DFT results

In2Ga2BAs5 (I-4m2) by GFN1-xTB (tight binding) -> atomic volume 22.4 Å^3/atom
In3AlSbAs3 (No. 6) by DFT-r2SCAN (remark: doubtful: the gap is so narrow that the bands may be inverted) -> hole effective mass (harmonic mean over directions) 0.072 m_0
Ti4S3Se3Te2 (No. 156) by rVV10 -> bulk modulus B_0 36 GPa
InBiO4 (No. 65), +0.75% biaxial strain in the (001) plane by DFT-PBEsol (remark: without LO-TO splitting) -> highest-frequency Γ mode without LO–TO splitting 643 cm⁻¹
half-Heusler ScRhTe, +2.25% biaxial strain in the (001) plane, other dimensions held by DFT-HSE06 -> calculated direct gap E_g,dir 0.716 eV, energy relative to the unstrained structure 17.05 meV per atom, average in-plane stress (tensile positive) 5.644 GPa
La4Ga2Si3Ge3 (C2) by DFT-r2SCAN -> lowest zone-center optical phonon frequency (negative if imaginary) 33.57 cm⁻¹
Ti3Mo3Au2 (R32) by DFT-PBEsol -> bulk modulus B_0 202 GPa
Zn2SbTe (No. 38) by DFT-r2SCAN -> atomic volume 23.9 Å^3/atom
Ga3In2As4Sb (No. 8) by SevenNet-0 (machine-learned potential) -> lowest zone-center optical phonon frequency (negative if imaginary) 51.76 cm⁻¹
Li2Ga2S3Se (C2) by PET-OMAD-S (machine-learned potential) -> atomic volume 20.5 Å^3/atom
MgHgZnS3 (Cm) by DFT-r2SCAN -> atomic volume 22.6 Å^3/atom
NiZnGa (No. 38) by DFT-HSE06 (remark: doubtful: the k-mesh, or the interpolation on it, may be too coarse) -> density of states within about 0.2 eV of the Fermi energy 0.329 states/eV per atom
SrCuO2 (Cmcm), at 2.5 GPa by DFT-r2SCAN -> lowest zone-center optical phonon frequency (negative if imaginary) 79.84 cm⁻¹
SrLaAu4 (No. 65) by DFT-PBEsol -> calculated band gap 0.00 eV
BaZrN2 (No. 122) by DFT-r2SCAN -> calculated density 5.480 g/cm³, average nearest-neighbor distance 2.250 Å, unit cell dimension a 6.006 Å, c 8.622 Å, shortest interatomic distance involving Zr 2.079 Å
ordered Mg0.5Cd0.5Se (No. 11) by evGW0@r2SCAN -> calculated band gap 2.17 eV
SbSBr (No. 156), on the lattice of InSBr by HSE06+D3(BJ) -> calculated band gap 1.69 eV [measured: unstrained SbSBr (SbSI type, Pnma): band gap 2.22 eV]
Co2Al2Ge (No. 164) by SCAN -> ΔH_f -0.43 eV/atom
Zn2CdTe3 (No. 36) by r2SCAN+D3(BJ)-ATM -> atomic volume 30.2 Å^3/atom
IrGaS (Pmn21) by DFT-r2SCAN -> ΔH_f -0.52 eV/atom
cubic CeO2 by DFT-PBEsol -> unit cell dimension a 5.405 Å, calculated density 7.241 g/cm³, average nearest-neighbor distance 2.340 Å, min. O–1NN distance 2.340 Å, longest O–X distance (X = first-shell neighbor) 2.340 Å [measured: a = 5.411 Å (fluorite, powder, after six TPR/OSC redox cycles, XRD), density 7.211 g/cm³ (cubic)]
Cd2HgS2Te (No. 156) by DFT-PBEsol -> C44 12.38 GPa, Voigt-Reuss-Hill Poisson ratio ν_VRH 0.368, polycrystalline longitudinal elastic wave velocity v_l 3.413 km/s, isotropic aggregate V_S 1.559 km/s, Debye temperature from elastic wave velocities 172.6 K
RaPbWO6 (P312) by r2SCAN+rVV10 (remark: doubtful) -> hole effective mass (harmonic mean over directions) 2.086 m_0
Ag3In (No. 25) by DFT-HSE06 (remark: doubtful: the cells may differ in a second way, such as a distortion that only some of them made, so their differences needn't come from the stated change) -> mean Fermi velocity ⟨v_F⟩ 10.67 10⁵ m/s